DFT results

Ti2NiAu [P4mm, No. 99] (-2.4% biaxial strain in the (100) plane) was studied in SCAN+rVV10, where its theoretical band gap E_g equals 0.0 eV. CoCuPt8 [Cmmm, No. 65] was studied in MACE-MPA-0 (machine-learned potential), where its Hill shear modulus equals 68.18 GPa, its Hill-averaged Young's modulus equals 186.9 GPa, its max. Γ phonon freq. (computed cell) equals 210.3 cm^-1, its ΔE_mix vs. I4/mmm CoPt4 and I4/mmm CuPt4 equals 17.80 meV per atom, its Voigt-Reuss-Hill Poisson ratio ν_VRH equals 0.371 and its longitudinal acoustic velocity (polycrystalline average) equals 4.212 km s⁻¹. LaAgCdP2 [P3m1, No. 156] was studied in DFT (PBEsol) (remark: without LO-TO splitting), where its highest phonon wavenumber at q = 0 (without LO–TO splitting) equals 282 cm^-1. Ga3AlP2Sb2 [Amm2, No. 38] was studied in TASK, where its theoretical band gap E_g equals 1.0 eV. MgLaCu2Zn2 [P-3m1] (on the lattice of MgLaAu2Zn2) was studied in DFT (PBEsol) (remark: without LO-TO splitting), where its highest phonon wavenumber at q = 0 (without LO–TO splitting) equals 208 cm^-1. Within OFR2, Te3Se5O18 [R3] is found to have an average electron effective mass of 3.74 m₀. NiPSe [P3m1, No. 156] was studied in r2SCAN+rVV10, where its calculated density equals 5.790 g cm⁻³, its mean nearest-neighbour (NN) spacing equals 2.288 Å, its lattice constant a equals 3.509 Å, its lattice parameter c equals 4.535 Å and its average of the 3 shortest interatomic distances from the Se site equals 2.377 Å. Within DFT (r2SCAN), MoTiSiC3 [P3m1, No. 156] is found to have a calculated density of 4.762 g cm⁻³, a mean nearest-neighbour (NN) spacing of 1.951 Å, a lattice constant a of 3.178 Å, a lattice parameter c of 8.289 Å and an average of the 4 shortest interatomic distances from the Mo site of 2.029 Å. Rb2TeO3 [P321] was studied in DFT (PBEsol), where its lowest optical phonon frequency at Γ (imaginary shown as negative) equals 57.30 cm^-1. Within DFT (r2SCAN), MnFe2Ni [I4/mmm, No. 139] (remark: doubtful: it relaxed to a cell whose proportions differ from the given one's by over 8%) is found to have a DOS within ~0.2 eV of E_F of 0.723 states/eV per atom, an average v_F of 3.797 10⁵ m/s, a spin polarization around the Fermi energy of -53.10 %, a C11 of 137.1 GPa, a C12 of 227.5 GPa and a C13 of 115.0 GPa. Within WC, BeMgZn2Te4 [P-42m, No. 111] is found to have a hole conductivity effective mass (directional harmonic mean) of 0.345 m₀. LiZrIrGe [F-43m, No. 216] was studied in MS2, where its average volume per atom equals 15 Å³ per atom.